Simulation summary

[PET-MAD] RbK2InP2 [Ibam], temperature: 800: difference between the highest and lowest coefficients of linear thermal expansion along the lattice axes over 300–800 K, from molecular dynamics with a universal machine-learning interatomic potential = 27.1 ppm/K